TiWN (P3m1, #156) was studied in PBE, where its density of states within about 0.2 eV of the Fermi level equals 0.399 states/eV per atom and its mean Fermi velocity equals 5.437 10⁵ m/s.
Within r²SCAN+SOC, fluorite-type LuH2 (Fm-3m) is found to have a density of states within about 0.2 eV of the Fermi level of 0.179 states/eV per atom, a mean Fermi velocity of 7.722 10⁵ m/s, a Drude plasma energy (mean over directions) of 5.312 eV and a resistivity times mean free path, ρλ (mean over directions) of 13.73 10⁻¹⁶ Ω m².
Sc<sub>3</sub>AlC (Pm-3m, #221) (on the lattice of Ti3AlC) was studied in PBEsol (remark: doubtful), where its density of states within about 0.2 eV of the Fermi level equals 0.265 states/eV per atom.
Within PBEsol, LaAu<sub>2</sub>B<sub>2</sub> (I4/mmm, #139) (on the lattice of LaCo2B2) is found to have a density of states within about 0.2 eV of the Fermi level of 0.408 states/eV per atom, a Drude plasma energy (mean over directions) of 5.159 eV, a Drude plasma energy (in the basal plane) of 4.684 eV, a Drude plasma energy (along c) of 5.995 eV, a resistivity times mean free path, ρλ (mean over directions) of 11.38 10⁻¹⁶ Ω m² and a resistivity times mean free path, ρλ (in the basal plane) of 12.88 10⁻¹⁶ Ω m².
Within r²SCAN, HfTi2NbN4 (P-6m2) (on the lattice of HfZr2NbN4) is found to have a density of states within about 0.2 eV of the Fermi level of 0.463 states/eV per atom.
TiTa2NbGe4 (I-4m2) was studied in r²SCAN, where its density of states within about 0.2 eV of the Fermi level equals 0.604 states/eV per atom.
Within PBEsol, C15 SrIr<sub>2</sub> (+1.5% biaxial strain in the (001) plane) is found to have a density of states within about 0.2 eV of the Fermi level of 1.042 states/eV per atom, a Drude plasma energy (mean over directions) of 3.357 eV, a Drude plasma energy (in the basal plane) of 3.256 eV, a Drude plasma energy (along c) of 3.550 eV, a resistivity times mean free path, ρλ (mean over directions) of 13.41 10⁻¹⁶ Ω m² and a resistivity times mean free path, ρλ (in the basal plane) of 14.59 10⁻¹⁶ Ω m².
IrCuAl2 (P4/mmm) was studied in PBE, where its density of states within about 0.2 eV of the Fermi level equals 0.266 states/eV per atom and its mean Fermi velocity equals 7.027 10⁵ m/s.